Q: What does r²SCAN+rVV10 give for a gain peak (mostly the less bonded N-H stretch of hydrogen-bonded NH2 bonded to Hf and Si) in the infrared difference spectrum (after less before, reacting groups only, field normal to the surface, 20 cm-1 line width) of the step N-HfCl3* + NH3 → N-HfCl2(NH2)* + HCl (earlier: HfCl4 binds at N-H and loses Cl as HCl) on β-Si3N4(0001) with 6.0 NH2 and 6.0 NH per nm² (1.5 nm² cell) (remark: not checked against measurements; the product may have lower forms)?
A: The infrared intensity gained (per cell, as that of one line of the same height) is 10 km/mol.

Task: estimate the r²SCAN+rVV10 result for a gain peak (mostly the antisymmetric C-H stretch of CH3 bonded to C) in the infrared difference spectrum (after less before, reacting groups only, field normal to the surface, 20 cm-1 line width) of the step Ge-H* + Hf(NEtMe)4 → Ge-Hf(NEtMe)3* + HNEtMe on (2×1)-reconstructed Ge(100) surface with each dimer atom capped by a single H (1.3 nm² cell) (remark: not checked against measurements; the product may have lower forms).
Answer: infrared intensity gained (per cell, as that of one line of the same height) 20 km/mol

Q: What does r²SCAN+rVV10 give for a gain peak (mostly the antisymmetric Si-O stretch of O bonded to two Si) in the infrared difference spectrum (after less before, reacting groups only, field normal to the surface, 20 cm-1 line width) of the step Si-O-H* + HfCl4 → Si-O-HfCl3* + HCl (earlier: SiCl4 binds at O-H and loses Cl as HCl, then H2O replaces the grafted group's Cl with OH, releasing HCl (three times)) on alpha-cristobalite SiO₂ (101) surface carrying 4.9 × 10¹⁴ single silanols/cm² (1.6 nm² cell) (remark: not checked against measurements; the product may have lower forms)?
A: The infrared intensity gained (per cell, as that of one line of the same height) is 5.0 km/mol.

Q: What does r²SCAN+rVV10 give for a gain peak (mostly the antisymmetric N-C stretch of CH3 bonded to N) in the infrared difference spectrum (after less before, reacting groups only, field normal to the surface, 20 cm-1 line width) of the step Ta(NMe2)5 → Ta(NMe2)4* + NMe2* on pristine Ru(0001) slab (1.0 nm² cell) (remark: not checked against measurements; the product may have lower forms)?
A: The infrared intensity gained (per cell, as that of one line of the same height) is 1.5 km/mol.

Task: estimate the r²SCAN+rVV10 result for a gain peak (mostly the antisymmetric stretch of H bonded to two Si) in the infrared difference spectrum (after less before, reacting groups only, field normal to the surface, 20 cm-1 line width) of the step H* + H* → H2(g) (with both atoms from the first of two neighbouring top atoms that aren't dimerised (SiH-H and SiH-H); each site atom also has an outer H) on H-terminated Si(001)-(2×1) (2.4 nm² cell) (remark: not checked against measurements; the product may have lower forms).
Answer: infrared intensity gained (per cell, as that of one line of the same height) 7.1 km/mol

Task: estimate the r²SCAN+rVV10 result for a gain peak (mostly the antisymmetric deformation of CH3 bonded to Al) in the infrared difference spectrum (after less before, reacting groups only, field normal to the surface, 20 cm-1 line width) of the step AlMe3 → AlMe2* + Me* on pristine Mo(110) slab (1.1 nm² cell) (remark: not checked against measurements; the product may have lower forms).
Answer: infrared intensity gained (per cell, as that of one line of the same height) 3.0 km/mol

Task: estimate the r²SCAN+rVV10 result for a gain peak (mostly the Si-H stretch of SiH2 bonded to two O) in the infrared difference spectrum (after less before, reacting groups only, field normal to the surface, 20 cm-1 line width) of the step O-SiH2(NHtBu)* + H2O → O-SiH2(OH)* + tBuNH2 (earlier: SiH2(NHtBu)2 binds at O-H and loses NHtBu as tBuNH2) on amorphous InGaZnO4 with 6.9 OH per nm² (1.2 nm² cell) (remark: not checked against measurements; one small patch, and a learned potential made the glass; the product may have lower forms).
Answer: infrared intensity gained (per cell, as that of one line of the same height) 23 km/mol

Q: What does r²SCAN+rVV10 give for a gain peak (mostly the O-H stretch of OH bonded to two Hf) in the infrared difference spectrum (after less before, reacting groups only, field normal to the surface, 20 cm-1 line width) of the step O-H* + O-MoO2Cl* → (O)2MoO2* + HCl (earlier: MoO2Cl2 binds at O-H and loses Cl as HCl) on hydroxylated (-111) face of monoclinic-phase HfO₂ with singly coordinated OH at 2.3 nm⁻² and bridging OH at 2.3 nm⁻² (1.3 nm² cell) (remark: not checked against measurements; other bonds also changed, which the equation doesn't show; the product may have lower forms)?
A: The infrared intensity gained (per cell, as that of one line of the same height) is 33 km/mol.